An O atom (bonded to 2 In and 1 Ga; 2.86 Å from the defect) at an O vacancy holding two H (charge 0; as two H on metals; the missing O was bonded to 2 In and 1 Ga; nearest metals In at 2.0 Å, Ga at 2.0 Å, In at 2.9 Å, Ga at 3.6 Å and Ga at 3.9 Å) in amorphous InGaZnO4 was studied in LAK on r2SCAN geometries (remark: such values missed their lab check; a learned potential made the glass; includes a lasting rearrangement of the glass), where its C_Q (e²qQ/h) of ¹⁷O equals 4.69 MHz.
A surface O atom (bonded to H and Si; accepting an H bond from O, donating an H bond to O; 0.3 Å below the surface's top heavy atom; one of 14 alike) of α-quartz SiO2(0001) with 9.7 geminal silanols per nm² was studied in r2SCAN on r2SCAN+rVV10 geometries, where its Bader atomic charge q(O) in the electronic ground state equals -1.51 e, its Bader charge on O in the core-hole state, including the charge of the hole equals -0.88 e and its initial-state O 1s CLS range over like atoms (max − min) equals 0.16 eV.
N2H4* dissociation to NH2NH* + H* at the (10-15) surface of ruthenium was studied in RPBE//rev-vdW-DF2, where its barrier height from the adsorbed reactant to the transition state equals 0.81 eV and its transition-state energy relative to the gas-phase reactant equals -0.39 eV.
Within transition-state theory on HSE06-D3(BJ)//r2SCAN+rVV10, the reaction SiH3Cl(g) → SiH3* + Cl* (dissociative adsorption) at two bonded surface atoms (bare Si and bare Si) on otherwise H-passivated Si(110) surface (1.25 nm² cell) (remark: r2SCAN+rVV10 missed its lab check on barriers) is found to have a log10 r (r in s⁻¹ per free site), from the gas phase at 1 Torr and 400 °C of 4.0, a log10 r (r in s⁻¹ per free site), from the gas phase at 1 Torr and 600 °C of 3.5, a log10 r (r in s⁻¹ per free site), from the gas phase at 1 Torr and 800 °C of 3.3, a log10 r (r in s⁻¹ per free site), from the gas phase at 1 Torr and 1000 °C of 3.1, a log10 of the rate coefficient in s⁻¹ for crossing the barrier out of the adsorbed state at 400 °C of 11.0 and a log10 of the rate coefficient in s⁻¹ for crossing the barrier out of the adsorbed state at 600 °C of 11.2.